Calculated properties

Calculations on Ni substituting for Hf in m-hafnium oxide (charge +1, spin 1/2, about C1 symmetry, nucleus: O with 1 Ni at 1.95 Å and 2 Hf at 2.37 to 2.40 Å, with the most spin) with r2SCAN on HSE06 geometries (remark: a lower, rearranged state exists; the ground state is unsure; in a test radical the isotropic part was over 25% off the all-electron value) yield a ¹⁷O A_iso of -104 MHz and an anisotropic ¹⁷O hyperfine coupling constant b (A∥ = a + 2b) of -120 MHz. Calculations on Sn substituting for Si in low quartz (silica) (charge -1, spin 1/2, about C1 symmetry, nucleus: O with 1 Si at 1.57 Å and 1 Sn at 1.99 Å, 1.99 Å from the atom with the most spin) with r2SCAN on HSE06 geometries (remark: a lower, rearranged state exists; in a test radical the isotropic part was over 25% off the all-electron value) yield a ¹⁷O A_iso of -42.8 MHz and an anisotropic ¹⁷O hyperfine coupling constant b (A∥ = a + 2b) of -2.89 MHz. Calculations on the H interstitial adjacent to F substituting for O in alpha-alumina (charge -1, spin 1/2, about C1 symmetry, nucleus: O with 4 Al at 1.84 to 2.13 Å, 2.13 Å from the atom with the most spin) with r2SCAN on HSE06 geometries (remark: this charge is never the stable one; in a test radical the isotropic part was over 25% off the all-electron value) yield a ¹⁷O A_iso of -84.8 MHz and an anisotropic ¹⁷O hyperfine coupling constant b (A∥ = a + 2b) of -6.14 MHz.